When ordered GaTe0.5Se0.25S0.25 (P3m1, #156) (-1.2% biaxial strain in the (0001) plane) is calculated with PET-MAD-S 1.6+D3(BJ) (machine-learned potential), the softest optical mode frequency at q = 0 (negative if unstable) is 20.42 cm-1.
We ran PBEsol on WAlCO (P3m1, #156) and found that its softest optical mode frequency at q = 0 (negative if unstable) is 112.6 cm-1.
We ran MACE-MPA-0 (machine-learned potential) on ordered Mg2Sn0.5Si0.5O4 (P2/m, #10) and found that its softest optical mode frequency at q = 0 (negative if unstable) is 118.7 cm-1.
We ran PBE+D3(BJ) on Ga2InAs3 (I-4m2, #119) (+1.2% biaxial strain in the (001) plane) and found that its softest optical mode frequency at q = 0 (negative if unstable) is 54.48 cm-1.
We ran PET-OMat-S (machine-learned potential) on Zr3Ge3N8 (R3, #146) and found that its softest optical mode frequency at q = 0 (negative if unstable) is 74.52 cm-1.
We ran PBEsol on ordered Ga0.5Al0.5P (P-4m2, #115) (+1.2% biaxial strain in the (110) plane) and found that its softest optical mode frequency at q = 0 (negative if unstable) is 117.4 cm-1 and its one-third of the trace of the high-frequency dielectric tensor is 9.529.
We ran MACE-MPA-0 (machine-learned potential) on Sr2ZrRuO6 (P4/mmm) (remark: not the ground state) and found that its softest optical mode frequency at q = 0 (negative if unstable) is -79.23 cm-1.
When CuAu-ordered In0.5Ga0.5P (P-4m2, #115) is calculated with GFN1-xTB (tight binding), the softest optical mode frequency at q = 0 (negative if unstable) is 69.20 cm-1.